Calculations on CuCd(SeO3)2 [P21/c] with r2SCAN+U yield a magnetization M of 0.1 μB per atom. Calculations on intermetallic Sc6GaSn2 [P-62m] with r2SCAN yield a number of 3d electrons per scandium atom in filled states of 1.8, a normalized first moment of the occupied Sc 3d projected density of states about EF of -1.34 eV, a number of 4s electrons per gallium atom in filled states of 1.2, a normalized first moment of the occupied Ga 4s projected density of states about EF of -6.54 eV, a number of 4p electrons per gallium atom in filled states of 3.0 and a normalized first moment of the occupied Ga 4p projected density of states about EF of -1.78 eV. Calculations on Ra2HfSe2S2 [I4/mmm] with r2SCAN yield an Eg (r2SCAN, no SOC) of 1.06 eV. With r2SCAN, we obtain for Y2AuSn [Amm2] a g(EF) of 0.35 per eV per atom. Calculations on Sr2CeCrO6 (strontium cerium chromium oxide) [P2_1/c] with r2SCAN+U yield an average Bader charge of Sr of 1.62 e, an average Bader charge of Ce of 2.30 e, an average Bader charge of Cr of 2.10 e and an average Bader charge of O of -1.27 e. With r2SCAN+rVV10, we obtain for C14H30N2O14 [P-1] an average Bader volume per C atom of 6.5 Å^3, an average Bader volume per H atom of 4.3 Å^3, an average Bader volume per O atom of 16.6 Å^3 and an average Bader volume per N atom of 8.5 Å^3. With r2SCAN+rVV10, we obtain for Tl3SmHo2S6 (thallium samarium holmium sulfide) [C2/m] (remark: 4f levels left out) an energy above the convex hull of 2 meV per atom, a crystal density of 6.88 g cm⁻³ and a formation energy E_f calculated with spin–orbit coupling (SOC) of -1.692 eV per atom. With r2SCAN, we obtain for intermetallic HfZrNi4 [F-43m] an imaginary dielectric function ε2 (interband only) at 3 eV of 17 and an imaginary dielectric function ε2 (interband only) at 5 eV of 7.5. With r2SCAN, we obtain for Pd8BiP2 (palladium bismuth phosphide) [C2/m] a G-modulus of 35.6 GPa, an elastic modulus of 98.9 GPa, a Poisson's ratio of 0.39, a crystal density of 10.7 g cm⁻³, a K of 149 GPa and a universal elastic anisotropy index of 0.99. With r2SCAN, we obtain for the Mössbauer hyperfine parameters of 193Ir in intermetallic CrRhIr6 [P4/mmm] a ⟨δ⟩ relative to Ir metal of 0.45 mm/s. With r2SCAN, we obtain for Y4PtZn2Al [R-3m] a g(EF) of 0.47 per eV per atom. With r2SCAN+rVV10, we obtain for BaCaS2 [R-3m] a number of 5p electrons per barium atom in filled states of 6.0, a normalized first moment of the occupied Ba 5p projected density of states about the VBM of -11.67 eV, a number of 3p electrons per sulfur atom in filled states of 5.4 and a normalized first moment of the occupied S 3p projected density of states about the VBM of -1.11 eV. Calculations on CuMn3O8 [R-3m] with HSE06 yield a computed direct band gap of 1.08 eV. With r2SCAN, we obtain for RhSbS3 [Pnma] an average Bader volume per Rh atom of 14.4 Å^3, an average Bader volume per Sb atom of 21.4 Å^3 and an average Bader volume per S atom of 21.5 Å^3. With r2SCAN+rVV10, we obtain for C6H22B10Ge2 [P2/c] an electron effective mass of 2.80 m0. Calculations on Sn2VF8 (tin vanadium fluoride) [C2/m] with r2SCAN+U+rVV10 yield a formation energy of -2.7 eV per atom.